Calculated properties

* HfMoN2 [Pnma], (100) surface, 13.6 Å film: HSE12s (remark: doubtful: it includes the strain energy of another functional's geometry) E_surf 3.45 J m⁻²
* Cr₈N [P4₂/mnm], (100) surface, 12.4 Å film: DFT-r2SCAN E_surf 3.28 J m⁻²
* K₂MnGeF₆ [R-3], (10-10) surface, 7.0 Å film: DFT-r2SCAN E_surf 0.11 J m⁻²
* Ba₃MgGe₂ [Ibam], (100) surface, 11.5 Å film: HISS (remark: doubtful: it includes the strain energy of another functional's geometry) E_surf 0.70 J m⁻²
* OsSbTe [P2₁/c], (110) surface, 8.9 Å film: DFT-PBEsol E_surf 1.64 J m⁻²
* CaIr₂GaSi [P4/nmm], (100) surface, 6.2 Å film: DFT (LDA) (remark: doubtful: it includes the strain energy of another functional's geometry) E_surf 1.75 J m⁻²
* Ca₃SnSe₄ [P4/mmm], (110) surface, 14.7 Å film: DFT (LDA) (remark: doubtful: it includes the strain energy of another functional's geometry) E_surf 0.48 J m⁻²
* BaPdP [P-6m2], (11-20) surface, 6.2 Å film: optPBE-vdW (remark: doubtful: it includes the strain energy of another functional's geometry) E_surf 0.90 J m⁻²
* NbPtSi [Pnma], (001) surface, 14.7 Å film: DFT-HSE06 (remark: doubtful: it includes the strain energy of another functional's geometry) E_surf 2.46 J m⁻²
* CdHg2Zn2Se5 [R3m], (11-20) surface, 6.3 Å film: DFT-HSE06 E_surf 0.25 J m⁻²
* Rb2HOBr [P21/m], (010) surface, 4.4 Å film: DFT (LDA) (remark: doubtful: it includes the strain energy of another functional's geometry) E_surf 0.25 J m⁻²
* NaCl-type indium monoselenide, (001) surface, 17.4 Å film: DFT-r2SCAN E_surf 0.24 J m⁻²
* Ir₅Pt [Cmmm], (100) surface, 7.7 Å film: MACE-MPA-0 (machine-learned potential) E_surf 2.64 J m⁻²
* Nb₅Cr₄Fe [P4/mmm], (101) surface, 9.0 Å film: r2SCAN+rVV10 E_surf 2.77 J m⁻²
* V₃PdCu [I4mm], (110) surface, 4.2 Å film: HSEsol (remark: doubtful: it includes the strain energy of another functional's geometry) E_surf 2.29 J m⁻²
* ZrAg₅ [P4/mmm], (110) surface, 4.1 Å film: DFT (LDA) (remark: doubtful: it includes the strain energy of another functional's geometry) E_surf 1.63 J m⁻²